| crystal | space group | case | theory | remark | Voronoi atomic spin population ρ [electrons] |
|---|---|---|---|---|---|
| cubic GaAs | - | complex formed by a H interstitial and S incorporated on the As sublattice (H_i–S_As), charge +1, spin 1/2, about C3v symmetry, nucleus: Ga with 4 As at 2.44 to 2.45 Å, 6.78 Å from the atom with the most spin, mean of 3 alike | DD-PBE0 on HSE06 geometries | this charge is never the stable one | 0.015 |
| hexagonal La2O3 | P-3m1, No. 164 | vanadium incorporated on the La sublattice, charge 0, spin 1, about C3v symmetry, nucleus: La with 7 O at 2.34 to 2.73 Å, 3.39 Å from the atom with the most spin, mean of 3 alike | PBEsol on HSE06 geometries | - | 0.010 |
| 3C-SiC | - | complex formed by B incorporated on the C sublattice and B incorporated on the C sublattice (BC–BC), 3C polytype, charge -1, spin 1/2, about C2v symmetry, nucleus: Si with 4 C at 1.88 to 1.89 Å, 4.79 Å from the atom with the most spin, mean of 2 alike | DD-PBE0 on HSE06 geometries | - | 0.007 |
| monoclinic HfO2 | - | complex formed by Ti incorporated on the Hf sublattice and Si incorporated on the Hf sublattice (TiHf–SiHf), charge -1, spin 1/2, about C1 symmetry, nucleus: Ti with 7 O at 2.01 to 2.33 Å and 1 Si at 2.83 Å, part of the defect and with the most spin | PBEsol on HSE06 geometries | - | 0.827 |